Q: What does SevenNet-0 (machine-learned potential) give for the (100) surface of AlB2N3 [I-4m2] (5.4 Å film)?
A: The surface energy is 0.33 J/m2.

Q: What does LAK give for the (11-20) face of rhombohedral MgCd3ZnTe5 [R3m, No. 160] (slab thickness = 6.8 Å) (remark: doubtful: it includes the strain energy of another functional's geometry)?
A: The surface energy is 0.31 J/m2.

Q: What does PBE give for the (110) surface of Ta [Im-3m] (13.9 Å film) (remark: doubtful: it includes the strain energy of another functional's geometry)?
A: The surface energy is 2.36 J/m2.
Experiment gives Ta (Im-3m) a mean surface energy of 2.5 J/m² (solid-vapor, at the melting point).

Task: estimate the PET-OMat-S (machine-learned potential) result for the (110) face of tetragonal MgZrRuIn [P4mm, No. 99] (slab thickness = 4.6 Å).
Answer: surface energy 1.19 J/m2